First-principles data

formula, space group, method, remark, result
ordered ZrSi0.5Ge1.5N4, "Cm, No. 8", PET-OMAD-S (machine-learned potential), -, isotropic shear modulus μ (Hill approximation) 85.30 GPa; Young's modulus (Voigt–Reuss–Hill average) 224.4 GPa; polycrystalline Poisson's ratio ν (Hill average) 0.315; longitudinal sound speed in the polycrystalline material 7.362 km s⁻¹; isotropic aggregate VS 3.823 km s⁻¹; Debye temperature ΘD from the average sound velocity 573.0 K
Mo2TiN3, "P2/m, No. 10", PET-OMAD-S (machine-learned potential), -, isotropic shear modulus μ (Hill approximation) 74.90 GPa; Young's modulus (Voigt–Reuss–Hill average) 207.2 GPa; polycrystalline Poisson's ratio ν (Hill average) 0.383; longitudinal sound speed in the polycrystalline material 7.009 km s⁻¹; isotropic aggregate VS 3.051 km s⁻¹; Debye temperature ΘD from the average sound velocity 481.1 K
In2GaP3, "Cmc21, No. 36", PET-OMat-S+D3(BJ) (machine-learned potential), -, isotropic shear modulus μ (Hill approximation) 37.42 GPa; Young's modulus (Voigt–Reuss–Hill average) 95.22 GPa
Mn2Fe4HgGe, R-3m, SevenNet-l3i5 (machine-learned potential), not the ground state; doubtful: it relaxed to a cell whose proportions differ from the given one's by over 8%, isotropic shear modulus μ (Hill approximation) 34.96 GPa; Young's modulus (Voigt–Reuss–Hill average) 97.78 GPa; C11 324.4 GPa; C12 232.3 GPa; C13 146.2 GPa; C33 123.2 GPa
ZrWSe4, "Pc, No. 7", PET-MAD-S 1.6 (machine-learned potential), -, isotropic shear modulus μ (Hill approximation) 31.99 GPa; Young's modulus (Voigt–Reuss–Hill average) 85.84 GPa; polycrystalline Poisson's ratio ν (Hill average) 0.342; longitudinal sound speed in the polycrystalline material 4.253 km s⁻¹; isotropic aggregate VS 2.087 km s⁻¹; Debye temperature ΘD from the average sound velocity 248.0 K
InLi3O2, "R-3m, No. 166", SevenNet-0 (machine-learned potential), doubtful: it relaxed to a cell whose proportions differ from the given one's by over 8%, isotropic shear modulus μ (Hill approximation) 5.08 GPa; Young's modulus (Voigt–Reuss–Hill average) 14.70 GPa; C11 73.20 GPa; C12 51.55 GPa; C13 29.64 GPa; C33 60.49 GPa
Co3PO4F3, "R3, No. 146", MACE-MPA-0 (machine-learned potential), doubtful: it relaxed to a cell whose proportions differ from the given one's by over 8%, isotropic shear modulus μ (Hill approximation) 15.10 GPa; Young's modulus (Voigt–Reuss–Hill average) 37.03 GPa; C11 37.06 GPa; C12 8.42 GPa; C13 19.05 GPa; C33 39.69 GPa
In4NPAs2, "P-42m, No. 111", PET-MAD-S 1.6 (machine-learned potential), -, isotropic shear modulus μ (Hill approximation) 28.88 GPa; Young's modulus (Voigt–Reuss–Hill average) 76.46 GPa; C11 97.06 GPa; C12 60.02 GPa; C13 59.26 GPa; C33 99.35 GPa
Co3PdSi4, R3, SevenNet-l3i5 (machine-learned potential), -, isotropic shear modulus μ (Hill approximation) 50.83 GPa; Young's modulus (Voigt–Reuss–Hill average) 141.4 GPa; C11 295.5 GPa; C12 175.6 GPa; C13 180.0 GPa; C33 284.6 GPa
Al2CTe, R3m, SevenNet-l3i5 (machine-learned potential), -, isotropic shear modulus μ (Hill approximation) 27.07 GPa; Young's modulus (Voigt–Reuss–Hill average) 71.50 GPa; C11 140.2 GPa; C12 59.53 GPa; C13 24.17 GPa; C33 113.0 GPa
ordered Ba0.5Sr0.5Si2, "P-3m1, No. 164", PET-OMat-S (machine-learned potential), -, isotropic shear modulus μ (Hill approximation) 35.96 GPa; Young's modulus (Voigt–Reuss–Hill average) 87.56 GPa; C11 111.8 GPa; C12 44.04 GPa; C13 24.13 GPa; C33 73.26 GPa
Ti2CrCN2, "P3m1, No. 156", MACE-MPA-0 (machine-learned potential), -, isotropic shear modulus μ (Hill approximation) 158.5 GPa; Young's modulus (Voigt–Reuss–Hill average) 394.9 GPa; C11 472.9 GPa; C12 155.8 GPa; C13 156.6 GPa; C33 445.0 GPa